First-principles data

r2SCAN run on crystalline Nb3Cr on amorphous ZrO2 (remark: a learned potential made the glass; this method failed its lab check) finished: effective gate work function φm,eff = 3.712 eV
HSE06 + SOC run on Si/Si0.1875Ge0.8125 interface on Si0.75Ge0.25(001) finished: conduction band offset ΔEc (positive if lower in the first layer) = 0.455 eV, valence band offset ΔEv (positive if lower in the second layer) = -0.725 eV, calculated bandgap of the first layer = 0.961 eV, calculated bandgap of the second layer = 0.692 eV
r²SCAN+rVV10 run on Fddd TiGe2(010)/P42/ncm AuI(001) interface finished: shortest nearest-neighbour distance across the interface = 3.05 Å, interface dipole = 0.28 eV
r²SCAN+rVV10 run on P6422 TaSi2(10-11)/P-4m2 InGaSb2(100) [zincblende (110)] interface finished: shortest nearest-neighbour distance across the interface = 2.53 Å, interface dipole = 0.47 eV
r2SCAN run on Ag/GaAs junction, Ag(110) on GaAs(110), with Zn_Ga at the interface, 2.2×10¹⁴ per cm² (remark: an idealized interface; this method failed its lab check on Si and Ge) finished: ΔφBn, doped minus clean interface = 0.03 eV
r²SCAN+rVV10 with HSE06 band edges run on Fd-3m TiW(110) [bcc (110)] contact to F-43m InSb(110) (remark: this method failed a lab check: a barrier's change between two metals on one substrate) finished: Schottky barrier height for electrons = -0.52 eV, Schottky barrier height for holes = 0.61 eV
r²SCAN+rVV10 with HSE06 band edges run on F-43m CdS(110) on top of I41/amd ThCl4(101) finished: valence band offset ΔEv (positive if lower in the substrate) = 1.47 eV, conduction band offset ΔEc (positive if lower in the substrate) = -1.50 eV
r²SCAN+rVV10 with HSE06 band edges run on P-3m1 HfSe2(0001) on top of R3m MoS2(0001) finished: valence band offset ΔEv (positive if lower in the substrate) = -0.02 eV, conduction band offset ΔEc (positive if lower in the substrate) = -0.43 eV